Simulation summary

formula & symmetry & case & method & remark & result \\
\hline
delafossite LaCuO2 & R-3m, rhombohedral & rhodium incorporated on the copper sublattice, 1-in-8 replacement & PBEsol & - & substitution energy 2.07 eV \\
HfCuZn & P-62m, hexagonal & - & PBEsol & - & density of states within about 0.2 eV of the Fermi level 0.627 states/eV per atom; shear modulus (Hill average) 59.39 GPa; Young's modulus (Hill average) 156.3 GPa; elastic constant C11 215.1 GPa; elastic constant C12 81.46 GPa; elastic constant C13 129.7 GPa \\
Sc2CrF8 & C2/m & (110) surface, 5.1 Å film & PBEsol & - & net moment 0.36 μB/atom \\
NbWMn4 & P-3m1 & (10-10) surface, 12.2 Å film & PBEsol & doubtful: the cells may be in different spin or electronic states, so their differences needn't come from the stated change & density of states within about 0.2 eV of the Fermi level 1.457 states/eV per atom \\